Simulation summary

According to r²SCANh, kesterite ZnAg2SiS4 (-3% biaxial strain in the (001) plane) has a computed direct gap Eg,dir of 2.947 eV. In the lab, unstrained ZnAg2SiS4 (monoclinic, Pc) shows a band gap of 3.28 eV (direct).
At the PET-OMat-S (machine-learned potential) level, Pd8Hf (space group I4/mmm) (+3% uniaxial strain along [001]) shows an E_strain of 3.556 meV atom⁻¹ and an applied uniaxial stress (σ > 0 for tension) of 2.548 GPa.